When BaCa2Bi3 (Pmmm) is calculated with DFT (r2SCAN), the electric field gradient Vzz at the Bi site is 98.43 10²¹ V/m², the EFG asymmetry parameter η at Bi is 0.22 and the max ν_NQR(²⁰⁹Bi) is 166.7 MHz.